Calculated properties

rev-vdW-DF2 gives the reaction cyclo[C(CC)CCCHCHCH]* → cyclo[C(C)CCCHCHCH]* + C* on Ru(10-15) (remark: this method missed its lab check) a reaction barrier measured from the adsorbed reactant of 1.47 eV.
optB88-vdW//rev-vdW-DF2 predicts that *CHOH → *HCO + *H over Mo(321) (remark: the same calculation in rev-vdW-DF2 missed its lab check) has a reaction barrier measured from the adsorbed reactant of 0.47 eV.